| Compound | Symmetry | Theory | Formation energy per atom [eV atom⁻¹] |
|---|---|---|---|
| MgHfW$_{3}$O$_{12}$ | P2$_{1}$3, #198 | r2SCAN meta-GGA | -2.65 |
| KBaVO$_{3}$(SeO$_{3}$) | Pbcm, #57 | r2SCAN meta-GGA | -2.27 |
| InGa$_{2}$AlO$_{6}$ | Pbcn, #60 | r2SCAN meta-GGA | -2.27 |
| Ni$_{2}$In$_{2}$O$_{7}$ | Fd-3m, #227 | B3LYP | -1.20 |
| BaPr2Sc2O7 | P42/mnm | r2SCAN+rVV10 | -3.72 |
| Ba2NiScSbO3 | P4/nmm | r2SCAN+rVV10 | -2.54 |
| AsPSe$_{3}$ | P2$_{1}$/c, #14 | r2SCAN+D4 | -0.05 |
| Mg$_{3}$TeO$_{6}$ | R-3, #148 | r2SCAN meta-GGA | -2.37 |
| Ni$_{2}$SeS | R3m, #160 | r2SCAN meta-GGA | -0.39 |
| RbCu$_{2}$NbSe$_{2}$S$_{2}$ | Ama2, #40 | r2SCAN+rVV10 | -0.93 |
| CaYSi2Te6 | P312 | r2SCAN+rVV10 | -0.78 |
| V3S4 | P1 | r2SCAN meta-GGA | -1.22 |
| CaGe$_{2}$O$_{5}$ | Pbcn, #60 | r2SCAN meta-GGA | -2.19 |
| Zn$_{8}$Te$_{2}$Se$_{5}$S | P3m1, #156 | r2SCAN meta-GGA | -0.76 |
| Sr$_{2}$Bi$_{3}$FeO$_{12}$ | P-31m, #162 | r2SCAN meta-GGA | -1.53 |
| Ba3SnGe3Se | Pnma | r2SCAN meta-GGA | -1.05 |